Crystal	System	Method	Remark	Result
rutile-phase TiO2 with 1 substitutional C on the Ti sublattice per 16-formula-unit supercell	stress-free, space group Cm, the ideal rutile cell's axes a ≤ b, single domain at 0 K and fixed strain	DFT (PBEsol)	the same calculation in r2SCAN+rVV10 missed its lab check; a very soft mode makes the permittivity uncertain along one axis; functionals disagree over twofold along one direction; the cell is polar, so this may be a frozen ferroelectric's response; undoped rutile TiO2 comes out much too soft	average static permittivity ⟨εs⟩ 382; static κ along the a axis 200; static relative permittivity along the b axis 188; static k value in the c direction 760
Sr/Ta co-substituted Hf0.5Zr0.5O2 (monoclinic, P21/c) with cation fractions of 6.25% and 12.5%, respectively	stress-free, one quasi-random Hf13Zr13Ta4Sr2O64 cell	HSE06 hybrid DFT	-	εr^S (static, mean) 20.0; minimum principal static dielectric constant (clamped, constant strain) 16.0; intermediate principal clamped static permittivity ε^S 21.3; ε_max^S (static, largest principal value) 22.5
ZrO2:Ce in the polar orthorhombic phase at 12.5% cation substitution, the dopants filling adjacent (100) cation planes in turn	stress-free, Zr28Ce4O64 cell	HSE06 hybrid DFT	-	εr^S (static, mean) 27.6; static dielectric tensor component ε11 at fixed strain, with 1 along the long axis a 22.6; static dielectric constant along b at fixed strain 28.9; polar-axis (c) static dielectric constant, strain-clamped 31.1
rutile TiO2 codoped with 1 Y_Ti and 1 Sb_Ti per 16 f.u.	lowest arrangement found, stress-free, space group Cm, the ideal rutile cell's axes a ≤ b, single domain at 0 K and fixed strain	r2SCAN+rVV10 with PBEsol's Born charges and ε∞	this method missed its lab check; the rutile cell can't hold a distortion that may lower it; a very soft mode makes the permittivity uncertain along one axis; functionals disagree on how polar it is; the cell is polar, so this may be a frozen ferroelectric's response; undoped rutile TiO2 comes out much too soft	average static permittivity ⟨εs⟩ 390; static κ along the a axis 453; static relative permittivity along the b axis 453; static k value in the c direction 262
P42/nmc-phase Hf0.25Zr0.75O2 whose cation sites are 6.25% Sr and whose O sites are 3.12% vacant, the vacancies compensating the dopant	stress-free, one quasi-random Zr23Hf7Sr2O62 cell	HSE06 hybrid DFT	the same calculation in r2SCAN+rVV10 missed its lab check; the tetragonal cell is distorted, and is tetragonal only on average; nearer to cubic than to tetragonal	εr^S (static, mean) 30.7; minimum principal static dielectric constant (clamped, constant strain) 26.3; intermediate principal clamped static permittivity ε^S 29.6; ε_max^S (static, largest principal value) 36.2
P42/nmc-phase ZrO2 whose cation sites are 6.25% Tm and whose O sites are 1.56% vacant, the vacancies compensating the dopant	stress-free, one quasi-random Zr30Tm2O63 cell	r2SCAN meta-GGA	the same calculation in r2SCAN+rVV10 missed its lab check	εr^S (static, mean) 46.4; minimum principal static dielectric constant (clamped, constant strain) 20.4; intermediate principal clamped static permittivity ε^S 57.7; ε_max^S (static, largest principal value) 61.2
polar orthorhombic (Pca21) Hf0.5Zr0.5O2 with La on 6.25% of the cation sites, Gd on 6.25% of the cation sites and compensating vacancies on 3.12% of the O sites	stress-free, one quasi-random Hf14Zr14La2Gd2O62 cell	r2SCAN meta-GGA	-	εr^S (static, mean) 25.1; static dielectric tensor component ε11 at fixed strain, with 1 along the long axis a 21.8; static dielectric constant along b at fixed strain 25.8; polar-axis (c) static dielectric constant, strain-clamped 27.6
P42/nmc-phase Hf0.75Zr0.25O2 whose cation sites are 12.5% Y and whose O sites are 3.12% vacant, the vacancies compensating the dopant	stress-free, one quasi-random Hf21Zr7Y4O62 cell	r2SCAN+rVV10	this method missed its lab check	εr^S (static, mean) 35.6; minimum principal static dielectric constant (clamped, constant strain) 24.4; intermediate principal clamped static permittivity ε^S 36.7; ε_max^S (static, largest principal value) 45.7
P21/c monoclinic ZrO2 with 3.12% Y and 3.12% Gd cation-site substitution and 1.56% compensating O-site vacancies	stress-free, one quasi-random Zr30YGdO63 cell	DFT (PBEsol)	-	εr^S (static, mean) 20.3; minimum principal static dielectric constant (clamped, constant strain) 17.1; intermediate principal clamped static permittivity ε^S 20.9; ε_max^S (static, largest principal value) 22.8
Si+Ce co-substituted Hf0.5Zr0.5O2 with the tetragonal P42/nmc structure (cation-site fractions: 6.25% Si, 6.25% Ce)	stress-free, one quasi-random Hf14Zr14Si2Ce2O64 cell	r2SCAN meta-GGA	the same calculation in r2SCAN+rVV10 missed its lab check; the tetragonal cell is distorted, and is tetragonal only on average; the cell is held, and may deform if free; linear only in small fields; functionals disagree widely	εr^S (static, mean) 35.8; minimum principal static dielectric constant (clamped, constant strain) 19.7; intermediate principal clamped static permittivity ε^S 41.4; ε_max^S (static, largest principal value) 46.3
perovskite BaTiO3 with 2 Er for Ti and 1 O vacancy in 8 formula units	lowest arrangement found, stress-free, space group P1, pseudocubic axes a ≤ b ≤ c, single domain at 0 K and fixed strain	DFT (PBEsol)	the same calculation in r2SCAN+rVV10 missed its lab check	average static permittivity ⟨εs⟩ 28.6; static κ along the a axis 28.2; static relative permittivity along the b axis 28.2; static k value in the c direction 29.6
Mg-substituted m-phase Hf0.75Zr0.25O2 (P21/c) with a Mg cation fraction of 6.25% and a compensating O-vacancy fraction of 3.12%	stress-free, one quasi-random Hf23Zr7Mg2O62 cell	DFT-LDA	-	εr^S (static, mean) 17.1; minimum principal static dielectric constant (clamped, constant strain) 14.7; intermediate principal clamped static permittivity ε^S 17.7; ε_max^S (static, largest principal value) 18.8
In-doped rutile TiO2 with 1 In replacing Ti and 1 interstitial H per 16 formula units	lowest arrangement found, stress-free, space group P1, the ideal rutile cell's axes a ≤ b, single domain at 0 K and fixed strain	DFT-LDA	the same calculation in r2SCAN+rVV10 missed its lab check; the rutile cell can't hold a distortion that may lower it; the cell is polar, so this may be a frozen ferroelectric's response; undoped rutile TiO2 comes out much too soft	average static permittivity ⟨εs⟩ 171; static κ along the a axis 120; static relative permittivity along the b axis 142; static k value in the c direction 251
Ge- and Ce-codoped o-Hf0.5Zr0.5O2 (Pca2₁), Ge at 3.12% and Ce at 3.12% of the cation sublattice	stress-free, one quasi-random Hf15Zr15GeCeO64 cell	DFT (PBEsol)	-	εr^S (static, mean) 24.9; static dielectric tensor component ε11 at fixed strain, with 1 along the long axis a 21.5; static dielectric constant along b at fixed strain 27.2; polar-axis (c) static dielectric constant, strain-clamped 26.1
P42/nmc-phase HfO2 whose cation sites are 6.25% Na and whose O sites are 4.69% vacant, the vacancies compensating the dopant	stress-free, one quasi-random Hf30Na2O61 cell	r2SCAN meta-GGA	the same calculation in r2SCAN+rVV10 missed its lab check; the tetragonal cell is distorted, and is tetragonal only on average	εr^S (static, mean) 27.9; minimum principal static dielectric constant (clamped, constant strain) 23.6; intermediate principal clamped static permittivity ε^S 25.0; ε_max^S (static, largest principal value) 35.1
Ca/W co-substituted ZrO2 (monoclinic, P21/c) with cation fractions of 3.12% and 3.12%, respectively	stress-free, one quasi-random Zr30CaWO64 cell	r2SCAN+rVV10	-	εr^S (static, mean) 20.3; minimum principal static dielectric constant (clamped, constant strain) 16.4; intermediate principal clamped static permittivity ε^S 21.5; ε_max^S (static, largest principal value) 23.1
perovskite CaTiO3 with 1 La and 1 K co-substituted on the Ca site in 8 formula units	lowest arrangement found, stress-free, space group R3, pseudocubic axes a ≤ b ≤ c, single domain at 0 K and fixed strain	r2SCAN+rVV10 with PBEsol's Born charges and ε∞	this method missed its lab check; the perovskite cell's tilts and polarity may come from its cation order; a very soft mode makes the permittivity uncertain along one axis; the cell is polar, so this may be a frozen ferroelectric's response; r2SCAN+rVV10 overestimates undoped CaTiO3's permittivity	average static permittivity ⟨εs⟩ 144; static κ along the a axis 144; static relative permittivity along the b axis 144; static k value in the c direction 144
Ga/P co-substituted Hf0.5Zr0.5O2 (monoclinic, P21/c) with cation fractions of 9.38% and 9.38%, respectively	stress-free, one quasi-random Hf13Zr13Ga3P3O64 cell	HSE06 hybrid DFT	-	εr^S (static, mean) 18.1; minimum principal static dielectric constant (clamped, constant strain) 15.5; intermediate principal clamped static permittivity ε^S 17.1; ε_max^S (static, largest principal value) 21.8
monoclinic (P21/c) HfO2 with Ho on 18.8% of the cation sites and compensating vacancies on 4.69% of the O sites	stress-free, one quasi-random Hf26Ho6O61 cell	DFT (PBEsol)	-	εr^S (static, mean) 17.5; minimum principal static dielectric constant (clamped, constant strain) 15.6; intermediate principal clamped static permittivity ε^S 18.0; ε_max^S (static, largest principal value) 19.1
Sc+Mo co-substituted HfO2 with the tetragonal P42/nmc structure (cation-site fractions: 12.5% Sc, 6.25% Mo)	stress-free, one quasi-random Hf26Sc4Mo2O64 cell	DFT (PBEsol)	the same calculation in r2SCAN+rVV10 missed its lab check; the tetragonal cell is distorted, and is tetragonal only on average	εr^S (static, mean) 33.0; minimum principal static dielectric constant (clamped, constant strain) 23.4; intermediate principal clamped static permittivity ε^S 34.4; ε_max^S (static, largest principal value) 41.1
tetragonal P42/nmc ZrO2 with Al substituting 6.25% of the cation sites and Cl substituting 3.12% of the anion sites	stress-free, one quasi-random Zr30Al2O62Cl2 cell	r2SCAN meta-GGA	the same calculation in r2SCAN+rVV10 missed its lab check	εr^S (static, mean) 60.3; minimum principal static dielectric constant (clamped, constant strain) 18.2; intermediate principal clamped static permittivity ε^S 77.7; ε_max^S (static, largest principal value) 84.9
La-substituted m-phase HfO2 (P21/c) with a La cation fraction of 6.25% and a compensating O-vacancy fraction of 1.56%	clamped to the polar phase's (111) plane at +3% biaxial strain, in its own lowest orientation, one quasi-random Hf30La2O63 cell	DFT-LDA	not checked against measurements	εr^S (static, mean) 19.3; zero-frequency out-of-plane permittivity, strain-clamped, with long axis roughly 55° and twofold axis roughly 55° from the film normal and the normal in the obtuse monoclinic angle 19.3; average high-frequency dielectric constant ε∞ 5.09; minimum principal static dielectric constant (clamped, constant strain) 16.2; intermediate principal clamped static permittivity ε^S 19.9; ε_max^S (static, largest principal value) 21.9
rutile TiO2 with 1 La for Ti and 1 Cl for O in 16 formula units	lowest arrangement found, stress-free, space group P1, the ideal rutile cell's axes a ≤ b, single domain at 0 K and fixed strain	DFT-LDA	the same calculation in r2SCAN+rVV10 missed its lab check; the rutile cell can't hold a distortion that may lower it; functionals disagree on whether it's polar; the cell is polar, so this may be a frozen ferroelectric's response; undoped rutile TiO2 comes out much too soft	average static permittivity ⟨εs⟩ 93.6; static κ along the a axis 87.6; static relative permittivity along the b axis 89.4; static k value in the c direction 104
m-HfO2 (P21/c) with 3.12% N and 3.12% H on the anion sublattice	stress-free, Hf32O60N2H2 cell	r2SCAN+rVV10	-	εr^S (static, mean) 17.1; minimum principal static dielectric constant (clamped, constant strain) 14.5; intermediate principal clamped static permittivity ε^S 18.0; ε_max^S (static, largest principal value) 18.7